{"compound": "Pb4SSe3", "space_group": "Pmm2", "method": "r2SCAN+rVV10", "calculated largest eigenvalue gap in the neighborhood of the Fermi level [eV]": 0.491, "calculated ε(lowest unoccupied) − ε(highest occupied) [eV]": 0.491}
{"compound": "Al2B4N3P3", "space_group": "C222", "method": "HSE06", "calculated largest eigenvalue gap in the neighborhood of the Fermi level [eV]": 1.038, "calculated ε(lowest unoccupied) − ε(highest occupied) [eV]": 1.038}